Task: estimate the r2SCAN meta-GGA result for Ba4Be4Si19 (space group P-43n).
Answer: volume 19.8 Å³ per atom

Task: estimate the r²SCAN+rVV10 result for SnGe2O5 (space group Cmmm).
Answer: volume 10.6 Å³ per atom

Task: estimate the r2SCAN meta-GGA result for CaNi3Se4 (space group C2/m).
Answer: volume 19.5 Å³ per atom

Q: What does r2SCAN meta-GGA give for SrPd3Si5 (space group R3m)?
A: The volume is 18.9 Å³ per atom.

Q: What does SCAN give for CsSrH3 (space group Pm-3m)?
A: The volume is 22.6 Å³ per atom.

Q: What does r2SCAN meta-GGA give for BaAlRhO4 (space group Pc)?
A: The volume is 14.4 Å³ per atom.

Task: estimate the r2SCAN meta-GGA result for ZrTi2Fe2Rh3Sn3 (space group P3m1).
Answer: volume 16.6 Å³ per atom

Q: What does r2SCAN meta-GGA give for TaMo2N5 (space group Pca21)?
A: The volume is 11.2 Å³ per atom.

Q: What does r²SCAN+U give for Sc2GaTiO5 (space group Cm)?
A: The volume is 13.7 Å³ per atom.

Task: estimate the r2SCAN meta-GGA result for LaMn2PN (space group Cmcm).
Answer: volume 15.6 Å³ per atom

Task: estimate the r2SCAN meta-GGA result for Ca2TiReO6 (space group P21/c).
Answer: volume 11.4 Å³ per atom

Q: What does r2SCAN meta-GGA give for Ti4CoIr (space group C2/m)?
A: The volume is 14.9 Å³ per atom.